Calculated properties

At the B3LYP-D4/C-PCM level, the second transition state for Sn–O bond cleavage in Sn(OH)3-OSn(OH)3 (SnO2 cluster model) by HF in aqueous solution (2 further explicit waters, etchant at 1 mol/L, a path on which the metal first binds the new group; at this point: Sn-O breaks) shows a Sn-O distance (bond to the leaving group) of 3.335 Å and a magnitude of the imaginary frequency of 55 cm-1.